DFT results

Within r2SCAN+U, Tm<sub>9</sub>Cr<sub>3</sub>Sb<sub>4</sub>O<sub>28</sub> (P2) is found to have a G-modulus of 107 GPa and a Young modulus of 269 GPa. Within hybrid DFT (HSE06), cubic silver(I) phosphate is found to have a computed direct gap E<sub>g</sub>^dir of 1.91 eV. SrSn<sub>2</sub>P<sub>2</sub> (R-3m) was studied in hybrid DFT (HSE06), where its computed band gap equals 0.10 eV. Within r2SCAN, from the optical spectrum, Mg<sub>2</sub>NiGa (F-43m) is found to have a ħω_p (Drude) of 6.30 eV.